First-principles data

[ωB97M-V//ωB97X-D3(BJ)] reaction SnClI3(g) + e⁻ → SnI3⁻(g) + Cl(g) (remark: not checked against measurements): thermochemical threshold energy at 0 K = -0.50 eV
[LAK on r²SCAN geometries] In-Ga-O in the amorphous phase (In:Ga at. ratio 1:1), O atom (bonded to 3 Ga; 3.24 Å from the defect) at interstitial H (charge +1; as a hydroxyl; nearest metals Ga at 2.4 Å, In at 2.6 Å, Ga at 2.9 Å, In at 3.0 Å and In at 3.2 Å) (remark: such values missed their lab check; a learned potential made the glass): quadrupole coupling C_Q of ¹⁷O = 3.94 MHz
[ωB97X-D3(BJ)] gaseous NiMe2⁻, doublet, anion of: dimethylnickel: zero-point energy = 1.827 eV
[ωB97M-V/SMD//B3LYP-D4] second transition state in the aqueous oxidation of the Si-Si bond of Si(OH)2F-SiH3 (a cluster model of silicon) by HO2⁻, 3 further explicit waters, etchant at 1 mol/L, multistep oxidation; at this point: Si-O forms, Si-Si breaks, O-O breaks and H transfer: Si-Si Wiberg bond order (bond to the leaving group) = 0.62, intrinsic atomic orbital charge on the central Si = 1.67 e, intrinsic atomic orbital charge on the leaving Si = 0.30 e
[r²SCAN on r²SCAN+rVV10 geometries] Pca2_1 ZrO2 (100) slab in vacuum (6 cation layers), polar axis ∥ c, double-sided HCl adsorption at 2 per 26 Å² per face (remark: not checked against measurements): surface energy (mean of both faces, relative to the crystal and free HCl at 0 K) = -0.07 J/m2, energy relative to the bulk monoclinic (P21/c) phase and free HCl at 0 K = 31.2 meV per cation, energy of the crystal that it was cut from relative to the bulk monoclinic (P21/c) phase = 50.0 meV per cation, energy change from the bare film (per HCl taken up, negative if favorable) = -1.265 eV
[harmonic transition-state theory on rev-vdW-DF2] surface reaction MoF(ads) + H(ads) → Mo(ads) + HF(ads) on Mo(321) (remark: this method missed its lab check on barriers): log10 of the forward rate constant in s⁻¹ (200 °C, per site at unit coverages) = -9.8, log10 of the forward rate constant in s⁻¹ (300 °C, per site at unit coverages) = -5.8, log10 of the forward rate constant in s⁻¹ (400 °C, per site at unit coverages) = -2.9, log10 of the backward rate constant in s⁻¹ (300 °C, per site at unit coverages) = 11.1
[transition-state theory on rev-vdW-DF2//r²SCAN+rVV10] amorphous Si3N4 surface with 4.3 NH2 nm⁻² and 4.3 NH nm⁻², RuO4 adsorbed on a full inhibitor layer of butyltrihydroxysilane (bound by Si(nBu)(OH)3 + NH2* → SiC4H11O3* + NH3; 3.4 per nm²), lateral cell area 1.16 nm², under 10 Pa of gas (remark: not checked against measurements; one patch of a glass that a learned potential made; the slab has a lower form; with estimated vibrations): log10 of the equilibrium fractional coverage by the intact molecule, ignoring reactions (250 °C) = -9.1
[r²SCAN with HSE06 band edges] HfZrO4 (hafnium zirconate) (P21), As atom occupying a Zr lattice site (AsZr), ordered phase of the alloy (remark: the host's gap may be too narrow; this method missed its lab check): transition level above valence band (+1/-1) = 2.42 eV, transition level below conduction band (+1/-1) = 3.28 eV
[PBE0-D3(BJ)] gaseous AlMe2(OPh): dipole moment = 1.51 D, HOMO energy = -6.39 eV, theoretical HOMO-LUMO gap = 5.87 eV, zero-point energy = 436.4 kJ/mol, standard entropy at 298 K = 454 J/(mol K), harmonic wavenumber of the strongest infrared band = 1331 cm-1
[ωB97M-V//ωB97X-D3(BJ)] gas-phase reaction Co(SiCl3)(CO)⁻ → Co(CO)⁻ + SiCl3 (remark: not checked against measurements; spin-contaminated): dissociation energy at 0 K = 4.53 eV
[HSE06 on r²SCAN geometries] amorphous InGaZnO4 (cooled at 270 K/ps), O atom (bonded to 1 In, 1 Ga and 2 Zn; 3.22 Å from the defect) at interstitial H (charge -1; as H on metal; nearest metals Zn at 1.7 Å, Zn at 1.7 Å, Zn at 2.4 Å, Zn at 2.5 Å and Zn at 3.0 Å) (remark: such values missed their lab check; a learned potential made the glass; usually not the lowest form at this charge; the sign means little, as η is near 1): quadrupole coupling C_Q of ¹⁷O = 3.37 MHz
[r²SCAN-D4//PBE0-D3(BJ)] gas-phase reaction Y(MeCp)3 + H2O → Y(MeCp)2(OH) + MeCpH (remark: not checked against measurements): reaction enthalpy at 298 K = 10.2 kJ/mol
[HSE06 (partly with r²SCAN force constants) + T-matrix and Boltzmann transport] 4H-carborundum, Mo atom occupying a Si lattice site (MoSi), polytype 4H, cubic (k) Si site, charge state +2, N_def = 1E20 cm^-3, direction-averaged, carrier scattering of phonons omitted (remark: the same calculation in r2SCAN missed its lab check on dopants that give free carriers; the defect's scattering is probably a little low; from a small supercell, whose images affect the defect strongly): reduction of the lattice thermal conductivity at 300 K = 63 %, added thermal resistivity at 300 K = 3.6 m K/kW
[r²SCAN+rVV10] initially bare Al(110), after adsorbing 2.2 I per nm², removal of one surface atom as AlI(g), 0.90 nm² cell (remark: not checked against measurements; an upper bound): removal energy (at the easiest site found, with any ligands taken from the surface) = 2.84 eV
[r²SCAN+rVV10//PBE0-D3(BJ)] the gas-phase reaction SiI3N(C(CH3)(NCH(CH3)2))(CH(CH3)2) → SiI2N(C(CH3)(NCH(CH3)2))(CH(CH3)2) + I: reaction enthalpy at 298 K = 236.8 kJ/mol
[LAK on r²SCAN geometries] amorphous oxide with a metal composition of In:Ga:Zn = 1:3:6, In atom (neighbours O at 2.03, 2.14, 2.34 and 2.59 Å; H at 1.73 Å; nearest metal Zn at 3.16 Å; 1.73 Å from the defect) at an O vacancy holding one H (charge -1; as H on metal; the missing O was bonded to 1 In and 2 Zn; nearest metals Zn at 1.8 Å, In at 2.1 Å, Zn at 2.8 Å, Zn at 2.8 Å and Zn at 3.0 Å) (remark: such values missed their lab check, which had only other elements; a learned potential made the glass; it may ionize in a larger cell; metals trap two of the electrons, and in HSE06 such forms are almost never as stable as charge +1): quadrupole coupling C_Q of ¹¹⁵In = -533 MHz, field-gradient asymmetry η = 0.50